First-principles data

CCSD(T)//ωB97X-D3(BJ) run on gas-phase dissociative electron attachment e⁻ + GaMeI2 → GaI2⁻ + CH3 (remark: not checked against measurements) finished: thermodynamic threshold energy at 0 K = -0.18 eV
LAK on r2SCAN geometries run on amorphous In-Ga-Zn oxide (In:Ga:Zn = 4:2:3), O atom (bonded to 2 In and 2 Zn; 3.60 Å from the defect) at an O vacancy (charge 0; the missing O was bonded to 1 In, 1 Ga and 1 Zn; nearest metals Ga at 1.5 Å, In at 1.7 Å, Zn at 2.3 Å, In at 3.2 Å and Zn at 3.4 Å) (remark: such values missed their lab check; a learned potential made the glass) finished: C_Q(¹⁷O) = 2.28 MHz